Calculated properties

1. α-GaN, O_i center, neutral: r²SCAN nearest-neighbor O–N distance 1.46 Å, nearest-neighbor O–Ga distance 1.82 Å, distance between O and its 2nd closest neighboring Ga atom 1.95 Å, distance between O and its 2nd closest neighboring N atom 2.45 Å